Task: estimate the revPBE result for LuF3(10-10) surface in P-3m1 (film thickness 10.1 Å) (remark: doubtful: it includes the strain energy of another functional's geometry).
Answer: surface energy σ 0.2 J/m²

Q: What does vdW-DF-C09 give for the (110) surface of Rb3BrI2 in P4/mmm (12.1 Å film) (remark: doubtful: it includes the strain energy of another functional's geometry)?
A: The surface energy σ is 0.3 J/m².

Task: estimate the PBEsol+D3(BJ) result for Zn3Cd2S5(11-20) surface in R3m (film thickness 7.8 Å).
Answer: surface energy σ 0.7 J/m²

Q: What does PBE+U give for O2-type CoLiO2(11-20) surface (film thickness 4.2 Å) (remark: doubtful: it includes the strain energy of another functional's geometry)?
A: The surface energy σ is 2.6 J/m².

Task: estimate the MACE-MPA-0 (machine-learned potential) result for NbTaC2(11-20) surface in P-6m2 (film thickness 9.2 Å).
Answer: surface energy σ 2.3 J/m²

Task: estimate the PBE result for the (100) surface of low cristobalite (SiO2) (film thickness 5.0 Å) (remark: doubtful: it includes the strain energy of another functional's geometry).
Answer: surface energy σ 0.6 J/m²
When SiO2 (amorphous) is measured, the mean surface energy is 0.26 J/m² (siloxane (Si-O-Si) surface).

Task: estimate the PBEsol result for the (10-10) surface of Nb2AlC MAX phase in P63/mmc (10.7 Å film).
Answer: surface energy σ 3.1 J/m²

Q: What does optB86b-vdW give for Co3Mn(111) surface in Pm-3m (film thickness 5.9 Å) (remark: doubtful: it includes the strain energy of another functional's geometry)?
A: The surface energy σ is 2.9 J/m².

Q: What does PBE give for the (100) surface of ZrTa4C5 in C2/m (18.3 Å film) (remark: doubtful: it includes the strain energy of another functional's geometry)?
A: The surface energy σ is 3.6 J/m².

Q: What does r2SCAN give for Ga4YLi(11-20) surface in P-6m2 (film thickness 6.5 Å) (remark: doubtful: it includes the strain energy of another functional's geometry)?
A: The surface energy σ is 1.2 J/m².

Task: estimate the r2SCAN result for V4TiSi3(101) surface in I4/mcm (film thickness 10.6 Å) (remark: doubtful: it includes the strain energy of another functional's geometry).
Answer: surface energy σ 2.2 J/m²

Task: estimate the PBE result for NaH(001) surface in Fm-3m (film thickness 7.2 Å) (remark: doubtful: it includes the strain energy of another functional's geometry).
Answer: surface energy σ 0.2 J/m²

Task: estimate the PW91 result for wurtzite AlN(10-10) surface (film thickness 13.5 Å) (remark: doubtful: it includes the strain energy of another functional's geometry).
Answer: surface energy σ 2.1 J/m²

Task: estimate the PBEsol+D3 result for rutile SnO2(001) surface (film thickness 8.0 Å) (remark: doubtful: it includes the strain energy of another functional's geometry).
Answer: surface energy σ 2.3 J/m²

Q: What does PET-OMAD-S (machine-learned potential) give for GaInSTe(100) surface in Pmn2_1 (film thickness 6.1 Å)?
A: The surface energy σ is 0.5 J/m².

Task: estimate the PBE result for the (11-20) surface of AlCu in R-3m (7.0 Å film).
Answer: surface energy σ 1.1 J/m²

Task: estimate the PBEsol result for WTi(010) surface in Cmmm (film thickness 9.1 Å) (remark: doubtful: it includes the strain energy of another functional's geometry).
Answer: surface energy σ 2.8 J/m²

Task: estimate the PBE result for GaInSb2(11-20) surface in P3m1 (film thickness 6.7 Å) (remark: doubtful: it includes the strain energy of another functional's geometry).
Answer: surface energy σ 0.3 J/m²

Task: estimate the PBE result for Al2Ni2CoTi(11-20) surface in P3m1 (film thickness 4.1 Å).
Answer: surface energy σ 1.8 J/m²

Task: estimate the PW91 result for CoPtO2 delafossite(11-20) surface (film thickness 4.2 Å) (remark: doubtful: it includes the strain energy of another functional's geometry).
Answer: surface energy σ 1.8 J/m²

Q: What does LAK give for the (11-20) surface of AgInGe2O6 in R-3 (10.4 Å film) (remark: doubtful: it includes the strain energy of another functional's geometry)?
A: The surface energy σ is 0.6 J/m².

Task: estimate the LDA result for AlGaN2(11-20) surface in P3m1 (film thickness 9.4 Å).
Answer: surface energy σ 2.3 J/m²

Task: estimate the vdW-DF-C09 result for NbTa2Si6(001) surface in C222 (film thickness 6.6 Å) (remark: doubtful: it includes the strain energy of another functional's geometry).
Answer: surface energy σ 2.9 J/m²

Task: estimate the PET-OMat-S (machine-learned potential) result for the (11-20) surface of wurtzite MgO in P63mc (13.2 Å film).
Answer: surface energy σ 1.4 J/m²
As measured, MgO (Fm-3m) has a surface energy of 1.2 J/m² (experimental).